Calculated properties

HISS gives interstitial H near the interface of GeO2 on Ge(111) (6.2 Å into the Ge from interface 1, bonded to 2 Ge at charge +1, bonded to 1 Ge at charge -1, Fermi level at the VBM of Ge, against H2 molecules) (remark: one site in one model; not checked against measurements) a formation energy of the defect with charge q = +1 of 1.11 eV, a formation energy of the defect with charge q = 0 of 1.81 eV and a formation energy of the defect with charge q = -1 of 2.17 eV.

rev-vdW-DF2 gives CH2CHCHCH adsorbed on Hf/N-terminated HfN(100) (remark: this method missed its lab check) a formation energy relative to CH$_{4}$(g) and H$_{2}$(g) of 3.60 eV.

optB88-vdW//rev-vdW-DF2 gives Mo(NH$_{2}$)(PF$_{3}$)$_{4}$ bound to the (001) face of β-Mo$_{2}$N terminated by both molybdenum and nitrogen (remark: the same calculation in rev-vdW-DF2 missed its lab check; some starts fell apart, so it may be short-lived) a ΔE$_{form}$, energy zero set by solid Mo and HF, PH$_{3}$, NH$_{3}$ and H$_{2}$ gases of -11.74 eV.

r2SCAN meta-GGA predicts that a carbon vacancy close to the interface between a SiO$_{2}$ overlayer and 4H-SiC(1-100) (1.2 Å into the 4H-SiC from interface 2, at a site bonded to 4 Si, Fermi level at the VBM of 4H-SiC, against graphite) (remark: one site in one model; not checked against measurements) has a formation energy of the defect with charge q = +1 of 3.39 eV, a formation energy of the defect with charge q = 0 of 4.44 eV and a formation energy of the defect with charge q = -1 of 6.76 eV.

optB88-vdW//rev-vdW-DF2 predicts that SiCl$_{3}$/Si-terminated Mo$_{3}$Si(110) with an O precoverage of 8.9 nm⁻² (lateral cell area: 1.35 nm²) (remark: the same calculation in rev-vdW-DF2 missed its lab check on clean surfaces; the layer has a lower arrangement that the search missed) has a formation energy E$_{f}$ with respect to gaseous HCl, SiH$_{4}$ and H$_{2}$ of -3.02 eV.

r2SCAN meta-GGA gives a Ga vacancy near the interface of Al2O3 on In0.5Ga0.5As(110) (1.0 Å into the In0.5Ga0.5As from interface 1, the upper (110) face of In0.5Ga0.5As against Al2O3, at a site bonded to 3 As + 1 O, Fermi level at the VBM of In0.5Ga0.5As, against α-Ga) (remark: one site in one model; includes a wider rearrangement of the stack; not converged with the cell's size; not checked against measurements) a formation energy of the defect with charge q = -1 of 1.96 eV.

optB88-vdW//rev-vdW-DF2 predicts that CHOH adsorbed on the Mo(110) surface with 2.3 preadsorbed EtCp ligands per nm² (lateral cell area: 1.75 nm²) (remark: the same calculation in rev-vdW-DF2 missed its lab check on clean surfaces) has a formation energy E$_{f}$ with respect to gaseous CH$_{4}$, H$_{2}$O and H$_{2}$ of 1.21 eV.

r2SCAN meta-GGA predicts that interstitial O in amorphous InGaZnO4 (cooled at 3 K/ps) (at a site where it rests at charge 0 as a peroxide ion, with O bonded to In at 2.19 Å, In at 2.22 Å, Zn at 2.26 Å, and O bonded to Ga at 2.10 Å, Zn at 2.11 Å, Fermi level at the conduction band minimum, against ½O2) (remark: a learned potential made the glass; not checked against measurements, and a related check on crystals missed; one site in one model) has a formation energy at charge -2 of -1.07 eV.

rev-vdW-DF2 gives SiCl3 adsorbed on Si-terminated TaSi2(10-12) precovered with 7.9 Si per nm² (1.53 nm² cell) (remark: this method missed its lab check on clean surfaces) a formation energy E$_{f}$ with respect to gaseous HCl, SiH$_{4}$ and H$_{2}$ of -2.99 eV and an adsorption energy difference from the bare surface (positive if weaker) of 0.31 eV.

RPBE//rev-vdW-DF2 predicts that Ta(CH$_{3}$O)(NH$_{2}$)(ads) on nitrogen-terminated ε-TaN(10-11) (remark: the same calculation in rev-vdW-DF2 missed its lab check) has a ΔE$_{form}$, energy zero set by solid Ta and CH$_{4}$, H$_{2}$O, NH$_{3}$ and H$_{2}$ gases of -0.89 eV.

RPBE//rev-vdW-DF2 predicts that OH adsorbed on Cl-precovered Ir(111) with 7.8 Cl atoms per nm² (lateral cell area: 1.03 nm²) (remark: the same calculation in rev-vdW-DF2 missed its lab check on clean surfaces; the layer rearranges into a higher form than its reference, and a lower one may exist; the search may have missed a lower arrangement of the layer) has a formation energy relative to H$_{2}$O(g) and H$_{2}$(g) of 1.02 eV and an adsorption energy difference from the bare surface (positive if weaker) of 0.35 eV.

HISS predicts that a Ge vacancy near the interface of HfO$_{2}$/SiO$_{2}$ on Si$_{0.5}$Ge$_{0.5}$(001) pseudomorphically strained to Si (1.7 Å into the Si0.5Ge0.5 from interface 1, the upper (001) face of Si0.5Ge0.5 against SiO2, at a site bonded to 4 Si, Fermi level at the VBM of Si0.5Ge0.5, against Ge) (remark: one site in one model; includes a wider rearrangement of the stack; not checked against measurements) has a formation energy of the defect with charge q = 0 of 3.56 eV and a formation energy of the defect with charge q = -1 of 3.98 eV.